Pt$_4$Ni [I4/m] by HSE06 hybrid DFT => largest spin moment on one atom 1.415 μB
scheelite-type ErVO$_4$ by HSE06 hybrid DFT => largest spin moment on one atom 2.958 μB
TlFeF$_6$ [R$\bar{3}$] by DFT-LDA => largest spin moment on one atom 4.062 μB
MnHfAs$_2$O$_8$ [I$\bar{4}$m2] by r2SCAN meta-GGA (remark: not the ground state) => largest spin moment on one atom 4.440 μB
BaMnP2Se8 [P-3] by r2SCAN+rVV10 => largest spin moment on one atom 3.416 μB
CrMoCN(11$\bar{2}$0) [P$\bar{3}$m1], 5.5 Å thin film by r2SCAN meta-GGA (remark: doubtful: differences from other cells or methods may come from unequal k-meshes, smearings or other settings) => largest spin moment on one atom 2.017 μB
Ga6AlSb7 [Cm], neutral Ga vacancy (site 6 of 6), 42-atom cell by DFT (PBEsol) => largest spin moment on one atom 0.085 μB
IrRh$_2$CoAl$_4$(11$\bar{2}$0) [R$\bar{3}$m], 6.2 Å thin film by HSE06 hybrid DFT => largest spin moment on one atom 1.762 μB